r2SCAN+rVV10 predicts that MoO2Cl2 adsorbed on hydroxylated MgO(111), with 13.1 bridging OH per nm² (coverage 1.09 per nm², intact) (remark: a bond of the surface opens) has a min. d(Mo–O), adsorbate Mo to surface O of 2.09 Å, a minimum H-bond length, surface O-H···O (H···acceptor distance) of 1.91 Å, a largest Mo-Cl bond length change upon adsorption of 0.168 Å and a largest Mo-O bond length change upon adsorption of 0.022 Å.